First-principles data

With SCAN, we obtain for trigonal WZrSnSe6 (P3m1, trigonal) a density of states within about 0.2 eV of the Fermi level of 0.214 states/eV per atom.

With GFN1-xTB (tight binding), we obtain for orthorhombic TiSi3C4 (Pmm2, orthorhombic) a density of states within about 0.2 eV of the Fermi level of 0.474 states/eV per atom.

Calculations on orthorhombic WTi (Cmmm, orthorhombic) (+1.6% biaxial strain in the (010) plane, other dimensions held) with TPSS yield a density of states within about 0.2 eV of the Fermi level of 1.434 states/eV per atom and a mean Fermi velocity of 3.839 10⁵ m/s.

With optB86b-vdW, we obtain for In2Al3N2As3 (R3m) a density of states within about 0.2 eV of the Fermi level of 0.085 states/eV per atom.

With TPSS, we obtain for trigonal NiCo2Si6 (P-3m1, trigonal) (at 16 GPa) a density of states within about 0.2 eV of the Fermi level of 0.201 states/eV per atom.

With AM05, we obtain for B1 HfC (-3% biaxial strain in the (110) plane) a density of states within about 0.2 eV of the Fermi level of 0.144 states/eV per atom.

Calculations on trigonal MoVN2 (P-3m1, trigonal) (+3% biaxial strain in the (0001) plane) with r2SCAN yield a density of states within about 0.2 eV of the Fermi level of 0.508 states/eV per atom, a mean Fermi velocity of 4.466 10⁵ m/s, an energy relative to the unstrained cell of 34.09 meV/atom and a mean in-plane stress, positive in tension of 18.60 GPa.

With PBEsol, we obtain for tetragonal FeCo (I4_1/amd, tetragonal) a density of states within about 0.2 eV of the Fermi level of 1.191 states/eV per atom, a spin polarisation near the Fermi level of -38.76 % and a largest spin moment on one atom of 2.439 μB. As measured, FeCo (ordered CsCl type, Pm-3m) has an ordered moment of 3.05 μB (for Fe, approximate).

Calculations on 4H-Ag (P63/mmc) (started as P63/mmc) with LDA (VWN) yield a density of states within about 0.2 eV of the Fermi level of 0.272 states/eV per atom and a mean Fermi velocity of 13.60 10⁵ m/s.

With RPBE, we obtain for tetragonal CrHf4N5 (I4/m, tetragonal) (-3% biaxial strain in the (001) plane) a density of states within about 0.2 eV of the Fermi level of 0.353 states/eV per atom and a largest spin moment on one atom of 0.000 μB.

With PBEsol, we obtain for Mo3IrCuAl3 (P3m1) a density of states within about 0.2 eV of the Fermi level of 0.541 states/eV per atom.

Calculations on tetragonal ordered Zr0.5Ti0.5N (P4/mmm, tetragonal) (at 1.5 GPa) with PBEsol yield a density of states within about 0.2 eV of the Fermi level of 0.409 states/eV per atom and a mean Fermi velocity of 7.362 10⁵ m/s.